Calculated properties

Compound, Case, Method, Remark, Result
the gas-phase oxidative addition RuCl2(CO)2 + NH3 → RuH(NH2)Cl2(CO)2, -, transition-state theory with Eckart tunneling on PBE0-D3(BJ)//ωB97X-D3(BJ), the same calculation in ωB97M-V missed its lab check on rates; may be far slower at low pressure; the pair may be trapped as a complex, "log10 of the rate constant in cm³ molecule⁻¹ s⁻¹ (100 °C, high-pressure limit) -25.7; log10 of the rate constant in cm³ molecule⁻¹ s⁻¹ (200 °C, high-pressure limit) -23.1; log10 of the rate constant in cm³ molecule⁻¹ s⁻¹ (300 °C, high-pressure limit) -21.4; log10 of the rate constant in cm³ molecule⁻¹ s⁻¹ (400 °C, high-pressure limit) -20.2"
homogeneous gas-phase silylation step IrCl3 + Si2H6 → Ir(SiH3)Cl2 + SiH3Cl, -, transition-state theory with Eckart tunneling on CCSD(T)//ωB97X-D3(BJ), "not checked against measurements; overstated, as the saddle lies below the reactants; strong spin-orbit coupling is left out; its basis overbinds saddles with such heavy atoms, so the barrier is probably too low", "log10 of the rate constant in cm³ molecule⁻¹ s⁻¹ (100 °C, high-pressure limit) -9.7; log10 of the rate constant in cm³ molecule⁻¹ s⁻¹ (200 °C, high-pressure limit) -10.4; log10 of the rate constant in cm³ molecule⁻¹ s⁻¹ (300 °C, high-pressure limit) -11.1; log10 of the rate constant in cm³ molecule⁻¹ s⁻¹ (400 °C, high-pressure limit) -11.6"
SiH(CH2)(CH3)2 + H2 abstraction channel of the gas-phase H + SiH(CH3)3 reaction, -, transition-state theory with Eckart tunneling on PW6B95-D3(BJ)//ωB97X-D3(BJ), -, "log10 of the rate constant in cm³ molecule⁻¹ s⁻¹ (100 °C, high-pressure limit) -14.4; log10 of the rate constant in cm³ molecule⁻¹ s⁻¹ (200 °C, high-pressure limit) -13.6; log10 of the rate constant in cm³ molecule⁻¹ s⁻¹ (300 °C, high-pressure limit) -13.0; log10 of the rate constant in cm³ molecule⁻¹ s⁻¹ (400 °C, high-pressure limit) -12.6"
the gas-phase protolysis CoCp(CO)2 + CH3OH → Co(CH3O)(CO)2 + CpH, -, transition-state theory with Eckart tunneling on r2SCAN-D4//ωB97X-D3(BJ), "the same calculation in ωB97M-V missed its lab check on rates; needs a change of spin, so may be far slower", "log10 of the rate constant in cm³ molecule⁻¹ s⁻¹ (100 °C, triplet path, high-pressure limit) -31.8; log10 of the rate constant in cm³ molecule⁻¹ s⁻¹ (200 °C, triplet path, high-pressure limit) -27.8; log10 of the rate constant in cm³ molecule⁻¹ s⁻¹ (300 °C, triplet path, high-pressure limit) -25.3; log10 of the rate constant in cm³ molecule⁻¹ s⁻¹ (400 °C, triplet path, high-pressure limit) -23.4"
addition reaction MoO2Cl2 + BCl3 → MoO(BCl2O)Cl3 in the gas phase, -, transition-state theory with Eckart tunneling on r2SCAN-D4//ωB97X-D3(BJ), "not checked against measurements; part of the path wasn't followed, so the barrier may be higher; may be far slower at low pressure", "log10 of the rate constant in cm³ molecule⁻¹ s⁻¹ (100 °C, high-pressure limit) -15.2; log10 of the rate constant in cm³ molecule⁻¹ s⁻¹ (200 °C, high-pressure limit) -15.3; log10 of the rate constant in cm³ molecule⁻¹ s⁻¹ (300 °C, high-pressure limit) -15.2; log10 of the rate constant in cm³ molecule⁻¹ s⁻¹ (400 °C, high-pressure limit) -15.2"
the gas-phase reaction Hf(CH3)2Cp2 + cyclo[NHSiH2NHSiH2] → Hf(NHSiH2NHSiH2CH3)(CH3)Cp2, second reactant: a molecular model of a silazane ring of two Si; surface modeled: silicon nitride, transition-state theory with Eckart tunneling on PW6B95-D3(BJ)//ωB97X-D3(BJ), not checked against measurements; a structure keeps a stray imaginary mode, "log10 of the rate constant in cm³ molecule⁻¹ s⁻¹ (100 °C, high-pressure limit) -22.6; log10 of the rate constant in cm³ molecule⁻¹ s⁻¹ (200 °C, high-pressure limit) -21.5; log10 of the rate constant in cm³ molecule⁻¹ s⁻¹ (300 °C, high-pressure limit) -20.7; log10 of the rate constant in cm³ molecule⁻¹ s⁻¹ (400 °C, high-pressure limit) -20.2"
gas-phase reaction MoCp2 + HOSiH2OSiH2OH → MoH(OSiH2OSiH2OH)Cp2, second reactant: a molecular model of a pair of neighbouring silanols; surface modeled: silica, transition-state theory with Eckart tunneling on ωB97M-V//ωB97X-D3(BJ), "not checked against measurements; a proton relay through the neighboring OH wasn't searched, and can be far lower; needs a change of spin, so may be far slower", "log10 of the rate constant in cm³ molecule⁻¹ s⁻¹ (100 °C, singlet path, high-pressure limit) -19.6; log10 of the rate constant in cm³ molecule⁻¹ s⁻¹ (200 °C, singlet path, high-pressure limit) -19.2; log10 of the rate constant in cm³ molecule⁻¹ s⁻¹ (300 °C, singlet path, high-pressure limit) -18.8; log10 of the rate constant in cm³ molecule⁻¹ s⁻¹ (400 °C, singlet path, high-pressure limit) -18.6"
gas-phase reaction HF + Si(CH3)(OSiH3)3 → CH4 + SiF(OSiH3)3, second reactant: a molecular model of a methyl; surface modeled: a low-k organosilicate, transition-state theory with Eckart tunneling on PW6B95-D3(BJ)//ωB97X-D3(BJ), not checked against measurements, "log10 of the rate constant in cm³ molecule⁻¹ s⁻¹ (100 °C, high-pressure limit) -33.4; log10 of the rate constant in cm³ molecule⁻¹ s⁻¹ (200 °C, high-pressure limit) -29.2; log10 of the rate constant in cm³ molecule⁻¹ s⁻¹ (300 °C, high-pressure limit) -26.4; log10 of the rate constant in cm³ molecule⁻¹ s⁻¹ (400 °C, high-pressure limit) -24.4"